Q: What does PET-OMAD-S (machine-learned potential) give for TiTa4 [R-3m]?
A: The lowest optical phonon frequency at Γ (imaginary shown as negative) is 80.50 1/cm.

Task: estimate the DFT-PBEsol result for LiZrPtIn [F-43m].
Answer: lowest optical phonon frequency at Γ (imaginary shown as negative) 147.6 1/cm, direction-averaged lattice contribution to the thermal conductivity at 300 K 9.470 W/(m·K), mean phonon thermal conductivity κ<sub>ph</sub> at 300 K, excluding phonon-isotope scattering 9.683 W/(m·K), one-third of the trace of the high-frequency dielectric tensor 18.02, isotropically averaged refractive index n(λ → ∞) 4.245 and birefringence Δn (n<sub>e</sub> − n<sub>o</sub>) 0.000

Task: estimate the SevenNet-l3i5 (machine-learned potential) result for trigonal K<sub>2</sub>SrO<sub>2</sub> (potassium strontium oxide) [No. 164] (remark: doubtful: it relaxed to a cell whose proportions differ from the given one's by over 8%).
Answer: lowest optical phonon frequency at Γ (imaginary shown as negative) 81.31 1/cm

Q: What does DFT-PBEsol give for GaAl6P4As3 [R3m] (-2% biaxial strain in the (11-20) plane)?
A: The lowest optical phonon frequency at Γ (imaginary shown as negative) is 42.96 1/cm, the one-third of the trace of the high-frequency dielectric tensor is 9.089 and the isotropically averaged refractive index n(λ → ∞) is 3.015.

Task: estimate the PET-OMAD-S (machine-learned potential) result for monoclinic C3 N2 Zr6 [No. 12].
Answer: lowest optical phonon frequency at Γ (imaginary shown as negative) 173.8 1/cm

Task: estimate the GFN1-xTB (tight binding) result for tetragonal ordered BeSe<sub>0.25</sub>Te<sub>0.75</sub> [No. 115] (at 6 GPa).
Answer: lowest optical phonon frequency at Γ (imaginary shown as negative) 94.48 1/cm

Q: What does optPBE-vdW give for MgWO4 [Cmcm]?
A: The lowest optical phonon frequency at Γ (imaginary shown as negative) is 90.68 1/cm.

Q: What does DFT-PBEsol give for ScIn2Ga2N5 [R3m]?
A: The lowest optical phonon frequency at Γ (imaginary shown as negative) is 52.54 1/cm.

Task: estimate the DFT-HSE06 result for cubic intermetallic ScIr<sub>2</sub>Pb [No. 225].
Answer: lowest optical phonon frequency at Γ (imaginary shown as negative) 103.0 1/cm

Task: estimate the EAM (force field) result for tetragonal intermetallic TaAuAg [No. 129].
Answer: lowest optical phonon frequency at Γ (imaginary shown as negative) 38.70 1/cm

Task: estimate the DFT-HSE06 result for tetragonal CaAuNiGe<sub>2</sub> (calcium gold nickel germanide) [No. 119].
Answer: lowest optical phonon frequency at Γ (imaginary shown as negative) 27.26 1/cm

Task: estimate the WC result for tetragonal ordered Cd<sub>0.25</sub>Hg<sub>0.75</sub>Te [No. 115].
Answer: lowest optical phonon frequency at Γ (imaginary shown as negative) 24.47 1/cm

Task: estimate the DFT-r2SCAN result for tetragonal TiSi (titanium silicide) [No. 123] (on the lattice of TiAl).
Answer: lowest optical phonon frequency at Γ (imaginary shown as negative) 157.1 1/cm

Q: What does PET-OMAD-S (machine-learned potential) give for trigonal Ti<sub>2</sub>Mo<sub>3</sub>WC<sub>3</sub> (titanium molybdenum tungsten carbide) [No. 156]?
A: The lowest optical phonon frequency at Γ (imaginary shown as negative) is 35.81 1/cm.

Q: What does DFT-PBEsol give for cubic intermetallic TiNi<sub>4</sub>Au [No. 216]?
A: The lowest optical phonon frequency at Γ (imaginary shown as negative) is 109.8 1/cm.

Q: What does SevenNet-0 (machine-learned potential) give for chalcopyrite ZnGeAs<sub>2</sub> (-1% uniaxial strain along [100])?
A: The lowest optical phonon frequency at Γ (imaginary shown as negative) is 66.39 1/cm.

Task: estimate the DFT-PBEsol result for cubic intermetallic Y<sub>2</sub>CuAl [No. 225].
Answer: lowest optical phonon frequency at Γ (imaginary shown as negative) 59.87 1/cm

Q: What does DFT-PBEsol give for triclinic O5 S1 Sb1 Sc1 Zn2 [No. 1]?
A: The lowest optical phonon frequency at Γ (imaginary shown as negative) is 86.72 1/cm, the one-third of the trace of the high-frequency dielectric tensor is 5.652 and the isotropically averaged refractive index n(λ → ∞) is 2.377.

Q: What does SevenNet-l3i5 (machine-learned potential) give for orthorhombic intermetallic Ta<sub>5</sub>Al [No. 65] (remark: doubtful: it relaxed to a cell whose proportions differ from the given one's by over 8%)?
A: The lowest optical phonon frequency at Γ (imaginary shown as negative) is 42.66 1/cm.

Task: estimate the DFT-PBEsol result for RbNaCdSnS4 [I-4].
Answer: lowest optical phonon frequency at Γ (imaginary shown as negative) 60.58 1/cm, one-third of the trace of the high-frequency dielectric tensor 4.846 and isotropically averaged refractive index n(λ → ∞) 2.201

Task: estimate the PET-MAD-S 1.6 (machine-learned potential) result for rhombohedral ordered Mg<sub>0.8</sub>Zn<sub>0.2</sub>Te [No. 160].
Answer: lowest optical phonon frequency at Γ (imaginary shown as negative) 23.99 1/cm

Q: What does DFT-PBEsol give for orthorhombic AgAlTe<sub>2</sub> (silver aluminum telluride) [No. 31] (+1.6% biaxial strain in the (100) plane, other dimensions held)?
A: The lowest optical phonon frequency at Γ (imaginary shown as negative) is 26.55 1/cm.

Task: estimate the DFT-PBEsol result for tetragonal ordered Ga<sub>0.2</sub>Al<sub>0.8</sub>As<sub>0.8</sub>Sb<sub>0.2</sub> [No. 119].
Answer: lowest optical phonon frequency at Γ (imaginary shown as negative) 55.49 1/cm

Q: What does DFT-PBEsol give for 8H-SiC (+3% uniaxial strain along [1-100])?
A: The lowest optical phonon frequency at Γ (imaginary shown as negative) is 107.5 1/cm, the one-third of the trace of the high-frequency dielectric tensor is 7.236 and the isotropically averaged refractive index n(λ → ∞) is 2.690.
In the lab, unstrained SiC (phase not stated) shows a refractive index of 2.65 (visible). In the lab, unstrained SiC (α) shows an electronic permittivity of 6.7 (from n squared).

Task: estimate the optB88-vdW result for cubic Ni<sub>3</sub>SnN (nickel tin nitride) [No. 221].
Answer: lowest optical phonon frequency at Γ (imaginary shown as negative) -79.79 1/cm

Q: What does DFT-HSE06 give for tetragonal intermetallic AgInSn<sub>2</sub> [No. 123] (+2.25% shear strain between [100] and [001])?
A: The lowest optical phonon frequency at Γ (imaginary shown as negative) is 30.94 1/cm.

Task: estimate the PET-OMat-S (machine-learned potential) result for Sr3CuAg2As3 [R32] (at 4 GPa).
Answer: lowest optical phonon frequency at Γ (imaginary shown as negative) 50.58 1/cm

Q: What does DFT-PBEsol give for beta-BeO (-1.2% biaxial strain in the (100) plane)?
A: The lowest optical phonon frequency at Γ (imaginary shown as negative) is 176.4 1/cm, the direction-averaged lattice contribution to the thermal conductivity at 300 K is 233.9 W/(m·K), the in-plane (⊥ c) lattice thermal conductivity at 300 K is 185.7 W/(m·K), the lattice contribution to the c-axis thermal conductivity at 300 K is 330.3 W/(m·K) and the mean phonon thermal conductivity κ<sub>ph</sub> at 300 K, excluding phonon-isotope scattering is 236.2 W/(m·K).
Measurements on unstrained BeO (P63mc) find a thermal conductivity of 2.5 W/(cm K) (approximate). Measurements on unstrained BeO (alpha, P63mc) find a thermal conductivity of 272 W/(m K) (300 K). Measurements on unstrained BeO (bromellite, P63mc) find a thermal conductivity of 370 W/(m K) (in the basal plane).

Task: estimate the DFT-HSE06 result for tetragonal YCo<sub>2</sub>Si<sub>2</sub> (yttrium cobalt silicide) [No. 139] (on the lattice of CaCo2Si2).
Answer: lowest optical phonon frequency at Γ (imaginary shown as negative) 171.8 1/cm

Q: What does DFT-HSE06 give for Ta2MoGa [P4/mmm]?
A: The lowest optical phonon frequency at Γ (imaginary shown as negative) is 114.6 1/cm.

Task: estimate the DFT-r2SCAN result for rhombohedral ZnHfO<sub>3</sub> (zinc hafnium oxide) [No. 161] (+0.75% uniaxial strain along [1-100]).
Answer: lowest optical phonon frequency at Γ (imaginary shown as negative) 79.03 1/cm, one-third of the trace of the high-frequency dielectric tensor 4.387 and isotropically averaged refractive index n(λ → ∞) 2.095

Q: What does MACE-MPA-0 (machine-learned potential) give for orthorhombic CaGa<sub>2</sub>O<sub>4</sub> (calcium gallium oxide) [No. 63]?
A: The lowest optical phonon frequency at Γ (imaginary shown as negative) is -119.3 1/cm.